Computed values

When LaFeSnN in P4/nmm (spins alternating (100) planes) is calculated with PBEsol, the total magnetic moment per atom is 0.00 μB/atom.

When AlCrPt₆ in P4/mmm (using the CrPt₆In cell parameters) is calculated with PBEsol, the total magnetic moment per atom is 0.32 μB/atom.

We ran TASK on CoNi₄ in I4/mmm (using the RhNi₄ cell parameters) and found that its total magnetic moment per atom is 0.98 μB/atom.

We ran r2SCAN+D3(BJ) on HfS₈Sn₂V in P3m1 (AFM, alternating (0001) planes) and found that its total magnetic moment per atom is 0.00 μB/atom.

When Hf2ZrCo3 in P4/mmm is calculated with vdW-DF-cx (remark: doubtful), the total magnetic moment per atom is 0.19 μB/atom.

When VRu5ZrN7 in R3m is calculated with r²SCAN, the total magnetic moment per atom is 0.21 μB/atom.

We ran TASK on GaMnNiPd in I4̄m2 and found that its total magnetic moment per atom is 1.11 μB/atom.

We ran r²SCAN on Co₃Fe₃Pd₂ in Fmmm (remark: doubtful: it relaxed to a cell whose proportions differ from the given one's by over 8%) and found that its total magnetic moment per atom is 1.91 μB/atom.

We ran PBEsol+SOC on Mn₂P₂O₇ (manganous pyrophosphate) in P2₁/c and found that its total magnetic moment per atom is 0.91 μB/atom.

We ran LDA on HfReS2Se2 in P-3m1 and found that its total magnetic moment per atom is 0.10 μB/atom.

We ran r²SCAN on Br₆CrNa₃ in P3̄1c and found that its total magnetic moment per atom is 0.30 μB/atom.

When Sr2Rh2Fe in Immm is calculated with PBEsol (remark: not the ground state), the total magnetic moment per atom is 0.66 μB/atom.